Calculations on tricarbonyl(cycloheptatriene)molybdenum adsorbed on a full inhibitor layer of butylphosphonic acid (bound by BuPO3H2 → PC4H10O3* + ½ H2; 5.6 per nm²) on bare TiN(100) (1.78 nm² cell) with optB88-vdW//r2SCAN+rVV10 (remark: not checked against measurements) yield a molecular ΔE<sub>ads</sub> (negative for binding) of -0.57 eV.
With RPBE on rescaled rev-vdW-DF2 geometries, we obtain for subsurface interstitial B under the Al-terminated Al3Ta(110) surface (1.4 B atoms/nm², most stable site 2.15 to 5 Å deep) (remark: the same calculation in rev-vdW-DF2 missed its lab check on pure metals) a solution energy of boron with respect to gaseous BH<sub>3</sub> less 3/2 H<sub>2</sub> (exothermic negative) of 0.42 eV and an E<sub>rel</sub> with respect to B_ads of -0.38 eV.
With optB88-vdW//rev-vdW-DF2, we obtain for the reaction AlH(CH3)2Br* + TiBr3* → Al(CH3)2Br* + TiHBr3* on Al-terminated γ-TiAl(110) (remark: this method puts whole depositions too far uphill; a bond is so stretched that an adsorbate may be little more than its pieces) a surface reaction energy ΔE, each adsorbate in its own cell of -0.48 eV.
With r2SCAN + SOC, we obtain for Hf3Te2 (I4/mmm) (r2SCAN structure) (remark: without dispersion, so weakly bound layers or chains may lie too far apart) an a-axis ρ₀λ figure of merit in the constant-mean-free-path approximation of 19.1 ×10⁻¹⁶ Ω m², a c-axis ρ₀λ figure of merit in the constant-mean-free-path approximation of 276 ×10⁻¹⁶ Ω m² and a ρ×λ figure of merit (constant mean free path, from the isotropic average of the conductivity tensor) of 27.6 ×10⁻¹⁶ Ω m².
Calculations on a Zn atom (neighbours O at 1.95, 1.97, 1.99 and 2.05 Å; nearest metal Zn at 3.03 Å; 4.53 Å from the defect) at an O vacancy (charge +1; the missing O was bonded to 2 Ga and 2 Zn; nearest metals Ga at 1.8 Å, Zn at 1.9 Å, Ga at 2.4 Å, Zn at 2.4 Å and Ga at 3.5 Å) in a-InGaZnO (In:Ga:Zn = 1:3:6) with r2SCAN (remark: a learned potential made the glass; this form is never the stable one in HSE06) yield a s-projected atomic spin population (PAW sphere) of 0.002 electrons, a spin-up minus spin-down p occupancy of the atom's PAW sphere of 0.001 electrons and a d component of the site-projected spin magnetisation (PAW sphere) of 0.002 electrons.
With DD-r2SCAN, we obtain for B<sub>C</sub>-B<sub>Si</sub> in 4H-SiC (P6<sub>3</sub>mc) (ground-state configuration in each charge state) (remark: not checked against measurements) a relaxation volume of the defect with charge 0 of 0.2 Å^3, a strain derivative of the formation energy in charge state 0 under tensile biaxial strain in the (001) plane of 5 meV/%, a strain sensitivity of the defect formation energy under [100] uniaxial tensile stress, signed minimum over orientations (q = 0) of -7 meV/% and a strain sensitivity of the defect formation energy under [100] uniaxial tensile stress, signed maximum over orientations (q = 0) of 6 meV/%.
With LAK ΔSCF on r2SCAN geometries, we obtain for a hydroxyl's O at interstitial H (charge -1; with two electrons trapped on metals) in a-InGaZnO (In:Ga:Zn = 1:2:1) (remark: a learned potential made the glass; without the cell's charged background, about 0.2 eV higher per unit of positive charge; some sites may ionize in a larger cell; most sites include a lasting rearrangement of the glass; most sites are probably less stable than at charge +1) an average O 1s binding energy shift of 16 sites with respect to the O average in the defect-free film of 1.10 eV, a lowest O 1s core-level shift among 16 sites, relative to the mean O 1s binding energy of the defect-free film of 0.05 eV, a ΔBE(O 1s) relative to the O mean in the defect-free film (max of 16 sites) of 2.05 eV, a mean O 1s binding-energy shift of the 3 sites coordinated by 1 Ga and 1 Zn, referenced to the mean for O in the defect-free film of 1.03 eV and a mean O 1s binding-energy shift of the 5 sites coordinated by 1 In and 1 Ga, referenced to the mean for O in the defect-free film of 0.89 eV.
With HSE06 on r2SCAN+rVV10 geometries, we obtain for α-PbO2-type TiO2 with 1 La for Ti and 1 P for Ti in 8 formula units (lowest arrangement found, stress-free) (remark: the same calculation in r2SCAN+rVV10 missed its lab check; the rutile cell is partly reconstructed; the α-PbO2-type cell is probably only metastable; the α-PbO2-type cell is partly reconstructed; these methods wrongly put other TiO2 phases below rutile; the α-PbO2-type cell's phonons weren't tested) an energy difference ΔE relative to the rutile structure of -41.9 meV per formula unit.